formula & space group & system & functional & remark & result \\
\hline
C₇H₄Cl₂O & P2₁ & -1.5% biaxial strain in the (001) plane & r²SCAN+D4 & doubtful & hole conductivity effective mass (directional harmonic mean) 2.744 m_0 \\
SrSmNi₂O₅ & Pmma & - & PBE+U & 4f levels left out & computed E_CBM − E_VBM over the mesh k-points only (may exceed the true E_g, taken as 0 if below 0.1 eV) 0.00 eV \\
Zn₃TlFeO₆ & R3m & - & r²SCAN & doubtful & E_f -1.4 eV atom⁻¹ \\
Ti₄SnS₁₀ & C2/m & +3.6% biaxial strain in the (001) plane, other dimensions held & rev-vdW-DF2 & doubtful: the gap is so narrow that the bands may be inverted & CBM effective mass 0.74 m_0 \\